Formula	Symmetry	Method	Result
K2CO2(CO3)	Amm2	DFT (r2SCAN)	high-frequency relative permittivity 2.27; frequency of the softest optical mode at the Brillouin-zone center -69 cm^-1; maximum zone-center phonon frequency with LO-TO splitting 2433 cm^-1
ZnSb2O3Cl2	Pnma	DFT (r2SCAN)	high-frequency relative permittivity 3.95